Calculated properties

hydroxylated monoclinic ZrO₂(1̄11) surface (4.5 bridging OH/nm²), surface O atom (bonded to 2 Zr, and to Zr of the adsorbate; 0.3 Å below the adsorbate-free surface's top heavy atom) beside the adsorbed product of the step O-H* + O-Zr(C5H5)(NMe2)2* → (O)2Zr(C5H5)(NMe2)* + HNMe2 (earlier: ZrCp(NMe2)3 binds at O-H and loses NMe2 as HNMe2), coverage 0.75 per nm² / r²SCAN+rVV10 (remark: the product may have lower forms) / O-Zr bond length (min): 2.11 angstrom / largest bonded O–Zr distance: 2.25 angstrom / O–Zr bond length to the adsorbate: 2.00 angstrom